DFT results

| crystal | case | theory | remark | number of delocalised electrons contributed per dopant | computed undoped band-gap energy Eg0 [eV] |
|---|---|---|---|---|---|
| CdTe (F-43m) with Br replacing 3.12% of the Te atoms (4.5×10²⁰ cm⁻³) | periodically repeated neutral impurity, at the pure host's r2SCAN+rVV10 lattice constants, SOC not included | HSE06 on r²SCAN geometries | not checked against measurements | 1 | 1.543 |